r²SCAN predicts that trigonal Nb6Li3O11 (P-3m1) (remark: the magnetic order is undecided) has a maximum magnetic moment on an individual atom of 0.17 μB, a saturation magnetization of 0.15 T, a Fermi-level spin polarization magnitude of 95 % and an energy of the lowest non-ferromagnetic order relative to the ferromagnetic state of 0.0 meV per magnetic atom.
rev-vdW-DF2 predicts that rhombohedral Sc2SBr2 (R-3m) has an E_f of -1.9 eV atom⁻¹.
r²SCAN gives tetragonal AlRe4Ti5 (P4/m) a volumetric mass density of 11.05 g/cc, an energy relative to the most stable decomposition products of 16 meV per atom, a crystal binding energy relative to isolated atoms of 6.21 eV atom⁻¹ and a Fermi-level density of states of 0.64 per eV per atom.
TASK predicts that trigonal ZrTeS (P3m1) has a calculated smallest vertical gap minus fundamental gap at the TASK level of 0.47 eV.
HSE06 gives Mg2Ru3O8 (C2/m) a calculated energy band gap of 1.0 eV.
phonons alone in r2SCAN, at 300 K gives trigonal GaMoNbC (P-3m1) an electronic mean free path ℓ at T = 300 K from r²SCAN, with any spin–orbit coupling correction included of 4.2 nm and a phonon contribution to the electrical resistivity at 300 K of 34.45 μΩ·cm.
r²SCAN gives orthorhombic Lu2BaTe4 (Pnma) (remark: without LO-TO splitting) an ω_max(Γ) of 159 cm^-1.
r²SCAN gives monoclinic CaTlCsO3 (C2/c) (temperature: 300) a largest eigenvalue of κ_lat (r2SCAN, phonon BTE, T = 300 K) of 3.87 W/mK, a r2SCAN-BTE orientationally averaged lattice thermal conductivity at 300 K in the isotopically pure limit of 3.55 W/mK, a four-phonon (4ph) share of scattering among the phonons responsible for heat transport at 300 K from the Peierls–Boltzmann equation in r2SCAN of 12.8 %, a κ-weighted median phonon MFP (r2SCAN, BTE, 300 K) of 27.3 nm, a BTE-calculated LTC along the a axis at 300 K using r2SCAN of 3.43 W/mK and a BTE-calculated b-direction phonon thermal conductivity κph at 300 K in r2SCAN of 3.38 W/mK.
r²SCAN predicts that tetragonal ordered CaTe0.75Se0.25 (P-4m2) has an optical dielectric constant calculated with r2SCAN of 4.81.
r²SCAN gives rock-salt HoS a volumetric mass density of 7.98 g/cc, an energy relative to the most stable decomposition products of -29 meV per atom and a Fermi-level density of states of 0.42 per eV per atom.
HSE06 predicts that tetragonal InCd2NaTe4 (I-42m) has a calculated energy band gap of 1.7 eV.
derived from AMSET without the carriers' screening of phonons (r2SCAN's bands fitted to HSE06's, with spin-orbit coupling), and from the phonons' Boltzmann equation (r2SCAN+rVV10) gives gamma-In2Se3 a peak n-type ZT at 600 K with the lattice thermal conductivity scaled from 300 K of 0.259.
r²SCAN gives a (1 1 1) slab of monoclinic Pt5Rh2 (C2/m) a surface energy per unit area of 2.1 J/m^2.
r²SCAN predicts that alpha-Al2SrO4 has a volumetric mass density of 3.56 g/cc, an energy relative to the most stable decomposition products of -7 meV per atom and a crystal binding energy relative to isolated atoms of 6.23 eV atom⁻¹.
HSE06 gives NaBH4 (Pnma) a calculated direct gap Eg^dir of 7.85 eV.
r2SCAN, with independent particles predicts that monoclinic Ni3FeMo6N2 (P2_1) has an optical constant k of the film at 193 nm of 2.28, a Re(ñ) of the film at 193 nm of 1.47 and a layer thickness d (OD = 3, λ = 193 nm) of 48 nm.